DFT results

SCAN run on ordered Ga0.5Al0.5P0.25As0.75 in P3m1, No. 156, +1% uniaxial deformation along [0001] finished: harmonic average of the effective mass of holes over crystal directions = 0.211 mₑ, strain-induced change in total energy = 1.101 meV per atom, σ_uniaxial (tensile > 0) = 1.562 GPa
HISS run on pyrochlore-type Zr2La2O7 finished: electron band mass = 0.84 mₑ